Calculated properties

| crystal | symmetry | theory | remark | heat of formation [eV atom⁻¹] |
|---|---|---|---|---|
| Ru4NiAl5 | P4/mmm | BEEF-vdW | doubtful: it includes the strain energy of another functional's geometry | -0.68 |